Simulation summary

With r²SCAN+rVV10, we obtain for tetragonal Na<sub>7</sub>BiS<sub>2</sub> in I4<sub>1</sub>md, no. 109 a volume of 25 Å^3/atom.